DFT results

compound	space group	method	remark	mixing enthalpy with respect to F4̄3m HfCu₄Zn and F4̄3m HfMn₄Zn [meV/atom]
Cu3 Hf1 Mn1 Zn1	#160	HSE	not the ground state; doubtful: the cell and its end members may not have kept one structure	-223.7